Computed values

1. Pt [Fm-3m], adsorbed atomic S on the (111) surface, unreconstructed, with the B step (close-packed, with a triangular microfacet), on the vicinal (332) surface with terraces 12.8 Å wide, one S per 8.3 Å of step, with S in the terrace's middle, in an fcc hollow, bonded to 3 Pt of the terrace: DFT-PBEsol (remark: converged only to about 0.04 eV) change in the work function from the clean surface's -0.16 eV
2. Mo [Im-3m, cubic], solute W on the (110) surface, unreconstructed vicinal (5 4 -1) surface, steps along [1-11], terrace width 11.5 Å, one W per 8.1 Å of step length, W adatom at a terrace site: DFT-PBEsol (remark: converged only to about 0.04 eV) change in the work function from the clean surface's -0.33 eV
3. Ru [P63/mmc, hexagonal], adsorbed atomic Cl on the (0001) surface, one Cl atom for each 8.1 Å of step, attached to 2 Ru on the edge of the square-microfaceted close-packed A step, on a non-reconstructed (01-19) vicinal face whose terraces average 10.5 Å across and are bounded alternately by A and B steps: DFT-PBEsol (remark: converged only to about 0.04 eV) change in the work function from the clean surface's 0.09 eV
4. Cu [Fm-3m, cubic], solute Al on the (111) surface, unreconstructed vicinal (557), A-type steps, 12.4 Å terraces, Al substituting for a surface-layer Cu atom at the step foot, one per 7.6 Å of step length: DFT-PBEsol (remark: converged only to about 0.04 eV) change in the work function from the clean surface's 0.03 eV